[r2SCAN + SOC] Na2BaPbBr6 (#146): spin-orbit-induced spin splitting in the valence band = 85 meV, conduction-band spin splitting = 86 meV, spin-splitting parameter α of the conduction band = 0.31 eV Å
[r2SCAN] Y2NbFeSi2 (#115): magnetization = 0.21 T, DOS spin polarization at EF = 13 %
[r2SCAN] La3AlSi2 (#62): d ln M/d ln V = 2.63, K = 50.3 GPa
[r2SCAN] Zr3Zn2Al (#65): 400–700 nm absorption cross section per volume of a sphere in water in the small-particle limit = 13 μm²/μm³, 700–1350 nm absorption cross section per volume of a sphere in water in the small-particle limit = 3.9 μm²/μm³